Crystal	Space group	Case	Theory	Remark	Valence band maximum below the vacuum level [eV]
SnCdSSe	R3m	two-dimensional crystal, 3 monolayers	HSE06@PBE	doubtful	5.58
laurite (ruthenium disulphide)	-	(001) slab, thickness t = 8.4 Å	GGA-PBEsol	-	5.04
rock-salt lead(II) selenide (001)	Fm$\bar{3}$m	thickness t = 12.4 Å	HSE	-	4.80
γ-SnF2	P41212	(001) surface, 12.4 Å film	LDA	-	6.00
ScSbSe2Te	R3m	sheet, 1 layer	PBE+D3(BJ)	doubtful	4.60
HfSSe	P3m1	two-dimensional crystal, 3 monolayers	PBE+D3(BJ)	-	5.69
antifluorite Li2Te	Fm-3m	(110) surface, 11.5 Å film	GGA-PBE	-	5.10
Na2InGa3O6	-	sheet	GGA-PBEsol	doubtful	4.40
AlBNP (11$\bar{2}$0)	P3m1	thickness t = 9.5 Å	GGA-PBE	-	5.05
1T-PtSSe	-	two-dimensional crystal, 2 monolayers	PBE+D3(BJ)	doubtful	4.62
W$_2$MoS$_4$Se$_2$	-	two-dimensional crystal	PBEsol+U	-	5.61
Hg$_4$ZnTe$_5$ (100)	Imm2	thickness t = 6.7 Å	GGA-PBE	-	4.83